Simulation summary

C<sub>7</sub>H<sub>6</sub>N<sub>4</sub>O (P-1); DD-r²SCANH; computed band gap: 4.5 eV
CdSb<sub>2</sub>SeSCl<sub>2</sub> (Cm); HSE06; computed band gap: 0.0 eV
hafnium zirconium selenide (Hf<sub>5</sub>ZrSe<sub>8</sub>) (P1), uniaxial [001] strain of +1%; r2SCAN; computed band gap: 0.0 eV
La2Zn6SiGe (Amm2); HSE06; computed band gap: 0.0 eV